Ba3SrAu2O4Br2 (Cm) was studied in HSE06 hybrid DFT, where its computed direct gap E_g,dir equals 3.520 eV.
Fe1 Ge1 Ru1 Ti1 (F-43m) (+3% uniaxial strain along [001]) was studied in DFT (PBEsol), where its computed band-gap energy equals 0.00 eV.
Within r2SCAN+D4+SOC, AgSbSe2S (Cmc21) (remark: doubtful: it includes the strain energy of another functional's geometry) is found to have a formation energy per atom of -0.08 eV per atom.
Within WC, Cd4 Mo1 (Im-3m) (remark: without LO-TO splitting) is found to have a top zone-centre optical mode of 239 1/cm.